DFT results

AlN(0001) with 0.75 ML NH₂ + 0.25 ML NH₃ on the surface Al atoms, butanal adsorbed, cell footprint 1.00 nm²; r²SCAN+rVV10 (remark: not checked against measurements; a lower, reacted state exists; the polar slab has an unscreened field); molecular adsorption energy (negative if bound): -0.50 eV
Ru replacing Ni at the (110) twin boundary in NiSi with the MnP structure, Γ = 1/0.68 atoms/nm²; RPBE (remark: not checked against measurements; the fracture surfaces are metastable); Rice-Wang change in the work of separation per solute atom (negative if embrittling) (solute at its most stable site on either fracture surface): 0.18 eV
gas-phase dissociative electron attachment e⁻ + AlMe(Me-amd) → Al(Me-amd) + CH3⁻, Me-amd: N,N'-dimethylacetamidinato; CCSD(T)//ωB97X-D3(BJ) (remark: not checked against measurements); thermochemical threshold energy at 0 K: 1.95 eV
Si-N cleavage reaction in silicon nitride wet etching by aqueous OH⁻ (model cluster Si(NH₂)₃-NHSiH₃), extra explicit waters: 3, etchant: 1 M, mechanism: associative; r²SCAN-D4/SMD//B3LYP-D4 (remark: this method missed its lab check); Gibbs energy of the reactant complex relative to the separated reactants (25 °C): 21.7 kJ/mol; Gibbs energy of the first transition state relative to the separated reactants (Si-O forms, 25 °C): 60.3 kJ/mol; Gibbs energy of the first intermediate relative to the separated reactants (adduct, 25 °C): 34.0 kJ/mol; Gibbs energy of the second transition state relative to the separated reactants (H transfer, 25 °C): 53.1 kJ/mol; Gibbs energy of the second intermediate relative to the separated reactants (adduct, 25 °C): 57.2 kJ/mol; Gibbs energy of the product complex relative to the separated reactants (25 °C): -19.5 kJ/mol
gas-phase reaction SnH2(thf) → SnH2 + THF, thf: tetrahydrofuran; a collision-limit estimate on r²SCAN-D4//PBE0-D3(BJ) (remark: not checked against measurements); log10 of an upper bound on the high-pressure rate constant in s⁻¹ (200 °C): 8.5; log10 of an upper bound on the high-pressure rate constant in s⁻¹ (300 °C): 9.9; log10 of an upper bound on the high-pressure rate constant in s⁻¹ (400 °C): 10.9
lone Pt adatom on pristine Ge(100) (asymmetric dimers, p(2×2) periodicity), with any surface reaction taken into account; r²SCAN+rVV10 (remark: this method missed its lab check; an atom lies within the surface; it reacts with the surface, and a lower structure may well be missing); binding energy against the free atom (positive if bound): 5.15 eV
gas-phase reaction Nb(OtBu)5 → Nb(OH)(OtBu)4 + Me2C=CH2; r²SCAN-D4//ωB97M-V (remark: not checked against measurements); activation enthalpy at 298 K (one step): 185.0 kJ/mol
Ru (0001), bare, reaction MoCl5 → MoCl4* + Cl* at a full inhibitor layer of butylphosphonic acid (bound by BuPO3H2 → PC4H10O3* + ½ H2; 5.7 per nm²), cell footprint 1.57 nm²; r²SCAN+rVV10 (remark: not checked against measurements; from a constrained structure, not a true saddle; the inhibitors move aside, over an unknown barrier; the reference layer relaxed to a lower form); transition-state energy (relative to the separated reactants): 3.70 eV; shift of the transition-state energy by the inhibitor (inhibited less uninhibited surface, each at its best site): 9.52 eV